Simulation summary

* O vacancy in low-density a-InGaZnO4 (density 5.24 g/cm³), independent structural model 1 with 168 atoms: HSE06 (relaxed in HSE06) (remark: a learned potential made the glass; not checked against measurements; corrected for the glass's own relaxation) long-range migration barrier from the deepest site (charge +2) 1.39 eV
* oxygen vacancy in amorphous In–Ga–Zn–O (In:Ga:Zn = 2:3:1), independent structural model 7 with 174 atoms: DFT (r2SCAN) (remark: a learned potential made the glass; not checked against measurements; a lower path may be missing) long-range migration barrier from the deepest site (charge +2) 1.58 eV
* interstitial H in amorphous In-Zn oxide (In:Zn = 1:2), 156-atom sample no. 6: DFT (r2SCAN) (remark: a learned potential made the glass; the activation energy is too high, to judge by measurements) long-range migration barrier from the deepest site (charge +1) 1.28 eV
* oxygen vacancy in amorphous In–Ga–Zn–O (In:Ga:Zn = 3:2:1), independent structural model 5 with 174 atoms: HISS (remark: a learned potential made the glass; not checked against measurements) long-range migration barrier from the deepest site (charge +2) 1.31 eV
* amorphous gallium zinc oxide (Ga:Zn = 1:2 in atomic ratio) with interstitial hydrogen, independent structural model 1 with 156 atoms: hybrid DFT (HSE06) (remark: a learned potential made the glass; the activation energy is too high, to judge by measurements) long-range migration barrier from the deepest site (charge +1) 1.24 eV
* O vacancy in amorphous In–Ga–O with a cation ratio In:Ga of 3:1, independent structural model 4 with 180 atoms: HISS (remark: a learned potential made the glass; not checked against measurements; the highest saddle's energy is only estimated; corrected for the glass's own relaxation; a lower path may be missing) long-range migration barrier from the deepest site (charge +2) 1.29 eV
* H interstitial in amorphous In-Ga-Zn-O (In:Ga:Zn = 2:2:1), independent structural model 4 with 168 atoms: DD-PBE0 (remark: a learned potential made the glass; the activation energy is too high, to judge by measurements) long-range migration barrier from the deepest site (charge +1) 1.32 eV